Calculated properties

[r2SCAN+U] GdTi0.25Ga0.75O3 (#62), random alloy: enthalpy of mixing = 3.8 meV per atom, symmetric Margules parameter W = 0.101 eV per shared site, net spin magnetic moment per atom = 1.35 μB per atom, mass density = 7.86 g/cm3, unit-cell volume increase over the Vegard value = 0.1 %
[r2SCAN+rVV10] (Bi0.9585Eu0.0415)2Te3 (#166), random alloy: enthalpy of mixing = -1.2 meV per atom, symmetric Margules parameter W = -0.073 eV per shared site, net spin magnetic moment per atom = 0.11 μB per atom, mass density = 7.55 g/cm3, unit-cell volume increase over the Vegard value = -0.3 %
[DFT-r2SCAN] ZnTi0.25Ge0.75O3 (#148), random alloy: enthalpy of mixing = 11.5 meV per atom, symmetric Margules parameter W = 0.307 eV per shared site, mass density = 5.99 g/cm3, unit-cell volume increase over the Vegard value = 0.0 %
[DFT-r2SCAN] Gd1.167Y1.833GaO6 (#36), random alloy: enthalpy of mixing = 1.3 meV per atom, symmetric Margules parameter W = 0.019 eV per shared site, mass density = 6.31 g/cm3, unit-cell volume increase over the Vegard value = 0.0 %
[r2SCAN+rVV10] AlSbP (P fraction 0.109) (#216), random alloy: enthalpy of mixing = 19.7 meV per atom, symmetric Margules parameter W = 0.404 eV per shared site, mass density = 4.11 g/cm3, unit-cell volume increase over the Vegard value = -0.3 %
[r2SCAN+rVV10] Mo0.103W0.897S2 (#160), random alloy: enthalpy of mixing = -0.6 meV per atom, symmetric Margules parameter W = -0.020 eV per shared site, mass density = 7.30 g/cm3, unit-cell volume increase over the Vegard value = 0.1 %
[r2SCAN+rVV10] Pb0.491Sr0.509S (#225), random alloy: enthalpy of mixing = 2.9 meV per atom, symmetric Margules parameter W = 0.023 eV per shared site, mass density = 5.52 g/cm3, unit-cell volume increase over the Vegard value = 0.3 %
[DFT-r2SCAN] Nb3Te0.5Rh0.5 (#223), random alloy: enthalpy of mixing = 33.3 meV per atom, symmetric Margules parameter W = 0.533 eV per shared site, mass density = 9.24 g/cm3, unit-cell volume increase over the Vegard value = 0.2 %